Calculations on Si on the Ga site (SiGa) in beta-gallium oxide (orientational average, q = +1 defects at 1x10^20 cm^-3 on fourfold (tetrahedral) Ga sites, ignoring scattering from mobile carriers) with r2SCAN + T-matrix and Boltzmann transport (remark: this method missed its lab check on dopants that give free carriers) yield a lattice thermal conductivity at 300 K (with only the defect's mass change) of 18.2 W/(m K).
Calculations on Cr on the Ga site (CrGa) in indium gallium zinc oxide (space group R3m, rhombohedral) (ordered host, defect charge +1, spin moment 2 μB per defect, carrier scattering of phonons omitted, defect density 1E20/cm³, direction-averaged) with r2SCAN + T-matrix and Boltzmann transport (remark: this method missed its lab check on dopants that give free carriers; the defect's scattering is probably a little low; leaves out scattering by the defect's spin or reorientation; the real, disordered material conducts heat much less well) yield a lattice thermal conductivity at 300 K (free paths limited by boundaries to 20 nm) of 5.51 W/(m K), a lattice thermal conductivity at 300 K (free paths limited by boundaries to 100 nm) of 9.92 W/(m K) and a lattice thermal conductivity at 300 K (free paths limited by boundaries to 1000 nm) of 16.9 W/(m K).
With HSE06 (partly with r2SCAN force constants) + T-matrix and Boltzmann transport, we obtain for Cd on the C site (CdC) in 3C-silicon carbide (space group F4̄3m, cubic) (q = +4, n_def = 1 × 10²⁰ cm⁻³, no scattering by free carriers) (remark: the same calculation in r2SCAN missed its lab check on dopants that give free carriers; the defect's scattering is probably a little low; from a small supercell, whose images affect the defect strongly; rough, as an atom is too loosely held to be harmonic) a lattice thermal conductivity at 300 K (with only the defect's force-constant change) of 223 W/(m K).
With r2SCAN + T-matrix and Boltzmann transport, we obtain for H on the As site (HAs) in cubic boron arsenide (charge state -1, 1 unpaired electron, off-center H, free-carrier scattering neglected) (remark: this method missed its lab check on dopants that give free carriers; leaves out scattering by the defect's spin or reorientation; rough, as it's largely extrapolated to long waves) a lattice thermal conductivity at 300 K (1e21 defects/cm³) of 34.6 W/(m K).
With HSE06 (partly with r2SCAN force constants) + T-matrix and Boltzmann transport, we obtain for N on C's site in C (space group Fd-3m) (charge -1, no free-carrier scattering, 1e20 defects/cm³) (remark: the same calculation in r2SCAN missed its lab check on dopants that give free carriers; from a small supercell, whose images affect the defect strongly) a lattice thermal conductivity at 300 K (with only the defect's mass change) of 2500 W/(m K) and a lattice thermal conductivity at 300 K (with only the defect's force-constant change) of 1060 W/(m K).
With r2SCAN + T-matrix and Boltzmann transport, we obtain for W on the Al site (WAl) in zinc blende aluminum phosphide (space group F4̄3m, cubic) (net charge: +1, unpaired electrons: 2, free-carrier scattering omitted) (remark: this method missed its lab check on dopants that give free carriers; the defect's scattering is probably a little low; leaves out scattering by the defect's spin or reorientation) a lattice thermal conductivity at 300 K (1e17 defects/cm³) of 105 W/(m K), a lattice thermal conductivity at 300 K (1e18 defects/cm³) of 98.3 W/(m K), a lattice thermal conductivity at 300 K (1e19 defects/cm³) of 76.5 W/(m K), a lattice thermal conductivity at 300 K (1e20 defects/cm³) of 36.8 W/(m K) and a lattice thermal conductivity at 300 K (1e21 defects/cm³) of 10.4 W/(m K).
With r2SCAN + T-matrix and Boltzmann transport, we obtain for interstitial Ni in AlSb (space group F-43m) (neutral, 1e20 defects/cm³) (remark: this method missed its lab check) a lattice thermal conductivity at 300 K (free paths limited by boundaries to 20 nm) of 4.50 W/(m K), a lattice thermal conductivity at 300 K (free paths limited by boundaries to 100 nm) of 9.32 W/(m K) and a lattice thermal conductivity at 300 K (free paths limited by boundaries to 1000 nm) of 17.7 W/(m K).
With HSE06 (partly with r2SCAN force constants) + T-matrix and Boltzmann transport, we obtain for Au on the Sn site (AuSn) in cassiterite (tin dioxide) (+1 charge state, 1 × 10²⁰ defects per cm³, excluding scattering by free carriers, isotropic average) (remark: the same calculation in r2SCAN missed its lab check on dopants that give free carriers) a lattice thermal conductivity at 300 K (with only the defect's mass change) of 41.1 W/(m K).
With r2SCAN + T-matrix and Boltzmann transport, we obtain for I on the As site (IAs) in gallium arsenide (q = +2, n_def = 1 × 10²⁰ cm⁻³, no scattering by free carriers) (remark: this method missed its lab check on dopants that give free carriers; the defect's scattering is probably a little low) a lattice thermal conductivity at 300 K (with only the defect's force-constant change) of 26.3 W/(m K).
Calculations on Be on the Si site (BeSi) in beta-silicon nitride (space group P6₃/m, hexagonal) (q = -2, n_def = 1 × 10²⁰ cm⁻³, no scattering by free carriers) with PBEsol (partly with r2SCAN force constants) + T-matrix and Boltzmann transport (remark: the same calculation in r2SCAN missed its lab check on dopants that give free carriers; the defect's scattering is probably a little low; the change in the bonds probably reaches beyond the atoms calculated; this method makes the pure crystal's conductivity far too high) yield a lattice thermal conductivity at 300 K (perpendicular to c) of 94.3 W/(m K) and a lattice thermal conductivity at 300 K (along c) of 202 W/(m K).
With PBEsol (partly with r2SCAN force constants) + T-matrix and Boltzmann transport, we obtain for Pb on the Ge site (PbGe) in zinc blende GeSi (ordered model, charge q = 0) (remark: the same calculation in r2SCAN missed its lab check; the real, disordered material conducts heat much less well) a lattice thermal conductivity at 300 K (1e17 defects/cm³) of 107 W/(m K), a lattice thermal conductivity at 300 K (1e18 defects/cm³) of 96.6 W/(m K), a lattice thermal conductivity at 300 K (1e19 defects/cm³) of 74.6 W/(m K), a lattice thermal conductivity at 300 K (1e20 defects/cm³) of 40.1 W/(m K) and a lattice thermal conductivity at 300 K (1e21 defects/cm³) of 14.4 W/(m K).
With r2SCAN + T-matrix and Boltzmann transport, we obtain for Zn on the Zr site (ZnZr) in monoclinic zirconia (space group P2₁/c, monoclinic) (-2 charge state, 1 × 10²⁰ defects per cm³, excluding scattering by free carriers, isotropic average) (remark: this method missed its lab check on dopants that give free carriers; the host's anharmonic force constants fit less well than usual) a lattice thermal conductivity at 300 K (with only the defect's mass change) of 10.7 W/(m K).
With r2SCAN + T-matrix and Boltzmann transport, we obtain for Se on the N site (SeN) in aluminum nitride (+1 charge state, 1 × 10²⁰ defects per cm³, excluding scattering by free carriers, isotropic average) (remark: this method missed its lab check on dopants that give free carriers; the defect's scattering is probably a little low) a lattice thermal conductivity at 300 K (with only the defect's force-constant change) of 206 W/(m K).
Calculations on Mg on In's site in bixbyite In2O3 (space group Ia-3) (C2-symmetric In site, charge -1, no free-carrier scattering, 1e20 defects/cm³) with HSE06 (partly with r2SCAN force constants) + T-matrix and Boltzmann transport (remark: the same calculation in r2SCAN missed its lab check on dopants that give free carriers; the defect's scattering is probably a little low) yield a lattice thermal conductivity at 300 K (with only the defect's force-constant change) of 12.3 W/(m K).
Calculations on Mn on the Al site (MnAl) in α-alumina (1 × 10^20 defects per cm^3, each with charge -1 and 5 unpaired electrons, no scattering by free carriers, mean over crystal directions) with r2SCAN + T-matrix and Boltzmann transport (remark: this method missed its lab check on dopants that give free carriers; the defect's scattering is probably a little low; leaves out scattering by the defect's spin or reorientation) yield a lattice thermal conductivity at 300 K (free paths limited by boundaries to 20 nm) of 11.4 W/(m K), a lattice thermal conductivity at 300 K (free paths limited by boundaries to 100 nm) of 18.2 W/(m K) and a lattice thermal conductivity at 300 K (free paths limited by boundaries to 1000 nm) of 26.8 W/(m K).
Calculations on Mo on the B site (MoB) in zinc blende boron phosphide (charge state +1, 2 unpaired electrons, free-carrier scattering neglected, defect concentration 1 × 10²⁰ cm⁻³) with PBEsol (partly with r2SCAN force constants) + T-matrix and Boltzmann transport (remark: the same calculation in r2SCAN missed its lab check on dopants that give free carriers; leaves out scattering by the defect's spin or reorientation; from a small supercell, whose images affect the defect strongly) yield a lattice thermal conductivity at 300 K (free paths limited by boundaries to 20 nm) of 24.5 W/(m K), a lattice thermal conductivity at 300 K (free paths limited by boundaries to 100 nm) of 50.5 W/(m K) and a lattice thermal conductivity at 300 K (free paths limited by boundaries to 1000 nm) of 77.4 W/(m K).
With HSE06 (partly with r2SCAN force constants) + T-matrix and Boltzmann transport, we obtain for interstitial As in MgO (space group Fm-3m) (charge +3, no free-carrier scattering, 1e20 defects/cm³) (remark: the same calculation in r2SCAN missed its lab check on dopants that give free carriers; the defect's scattering is probably a little low) a lattice thermal conductivity at 300 K (with only the defect's force-constant change, as if it had no mass) of 31.0 W/(m K).
Calculations on Au in an interstitial position (Auᵢ) in silicon (q = +1, n_def = 1 × 10²⁰ cm⁻³, no scattering by free carriers) with r2SCAN + T-matrix and Boltzmann transport (remark: this method missed its lab check on dopants that give free carriers; rough, as an atom is too loosely held to be harmonic) yield a lattice thermal conductivity at 300 K (with only the defect's force-constant change, as if it had no mass) of 95.9 W/(m K).
Calculations on aluminum arsenide with PBEsol (partly with r2SCAN force constants) + Boltzmann transport (3- and 4-phonon scattering) (remark: only informally compared with measurements) yield a lattice thermal conductivity at 300 K (isotopically pure) of 70.5 W/(m K).
With HSE06 (partly with r2SCAN force constants) + T-matrix and Boltzmann transport, we obtain for Ge on In's site in zinc-blende InP (space group F-43m) (charge +1, no free-carrier scattering, 1e20 defects/cm³) (remark: the same calculation in r2SCAN missed its lab check on dopants that give free carriers; the defect's scattering is probably a little low) a lattice thermal conductivity at 300 K (with only the defect's force-constant change) of 49.0 W/(m K).
With r2SCAN + T-matrix and Boltzmann transport, we obtain for Se on the As site (SeAs) in indium arsenide (q = +1, n_def = 1 × 10²⁰ cm⁻³, no scattering by free carriers) (remark: this method missed its lab check on dopants that give free carriers; the defect's scattering is probably a little low; the host's gap nearly or wholly closes in this functional) a lattice thermal conductivity at 300 K (with only the defect's force-constant change) of 20.9 W/(m K).
Calculations on As on the Zn site (AsZn) in zinc oxide (+3 charge state, 1 × 10²⁰ defects per cm³, excluding scattering by free carriers, isotropic average) with PBEsol (partly with r2SCAN force constants) + T-matrix and Boltzmann transport (remark: the same calculation in r2SCAN missed its lab check on dopants that give free carriers) yield a lattice thermal conductivity at 300 K (with only the defect's mass change) of 46.1 W/(m K).
With HSE06 (partly with r2SCAN force constants) + T-matrix and Boltzmann transport, we obtain for Mg on the Be site (MgBe) in bromellite (beryllium oxide) (-2 charge state, 1 × 10²⁰ defects per cm³, excluding scattering by free carriers, isotropic average) (remark: the same calculation in r2SCAN missed its lab check on dopants that give free carriers; the defect's scattering is probably a little low) a lattice thermal conductivity at 300 K (with only the defect's force-constant change) of 98.7 W/(m K).
Calculations on C on the N site (CN) in boron nitride (space group F4̄3m, cubic) (q = -1, n_def = 1 × 10²⁰ cm⁻³, no scattering by free carriers) with PBEsol (partly with r2SCAN force constants) + T-matrix and Boltzmann transport (remark: the same calculation in r2SCAN missed its lab check on dopants that give free carriers) yield a lattice thermal conductivity at 300 K (with only the defect's mass change) of 861 W/(m K).